First-principles data

Au2Ag3Zn6 (C2/m), (001) surface, 10.0 Å film by DFT (PBEsol) (remark: doubtful) => electronic DOS in a window of about ±0.2 eV centered on the Fermi energy 0.305 states/eV per atom